Computed values

With r2SCAN, we obtain for the (110) surface of Ag₃Au₅ (#65) a work function of 4.8 eV.
With r2SCAN, we obtain for HfZr₃O (#221) a bulk modulus B of 135 GPa.
With r²SCAN+rVV10, we obtain for the (110) surface of AsTe (#225) a work function of 4.4 eV.
With r2SCAN, we obtain for the (321) surface of SrPd₂Au₄ (#139) a work function of 3.8 eV.